Simulation summary

With LDA, we obtain for a neutral Sb vacancy in a sheet of GaAl3N3Sb (32-atom cell, from the pure elements) (remark: doubtful: it includes the strain energy of another functional's geometry) a ΔEf of 0.45 eV.

With PET-OMat-S (machine-learned potential), we obtain for V_{Cs}× in LiCsI2 (Immm) (32-site supercell, all Δμ = 0 relative to the elemental phases) a ΔEf of 3.15 eV.

With SevenNet-0 (machine-learned potential), we obtain for a neutral H interstitial in NbCrPt6 (P4/mmm) (32-atom cell, from the pure elements) a ΔEf of 0.53 eV.

With BLYP, we obtain for N_{i}× in Zn2CaSr3 (P4/mmm) (24-site supercell, all Δμ = 0 relative to the elemental phases) (remark: doubtful: it includes the strain energy of another functional's geometry) a ΔEf of -2.67 eV.

With GGA-PBEsol, we obtain for a neutral As-on-Cu antisite (12-fold site) in CaCu6As2 (P4/mmm) (36-atom cell, from the pure elements) a ΔEf of -0.31 eV.

Calculations on H_{i}× in Sn2AlY (P4/mmm) (32-site supercell, all Δμ = 0 relative to the elemental phases) with HSE (remark: doubtful: it includes the strain energy of another functional's geometry) yield a ΔEf of 0.83 eV.

With PET-OMat-S (machine-learned potential), we obtain for H_{i}× in Al3Au2RhZrHf2 (Amm2) (36-site supercell, all Δμ = 0 relative to the elemental phases) a ΔEf of 0.13 eV.

Calculations on V_{Ca}× (next to 7 Au, 4 Ca and 5 Si) in Au5Ca4Si3 (Cm) (36-site supercell, all Δμ = 0 relative to the elemental phases) with r²SCAN+SOC (remark: doubtful: it includes the strain energy of another functional's geometry) yield a ΔEf of 2.98 eV.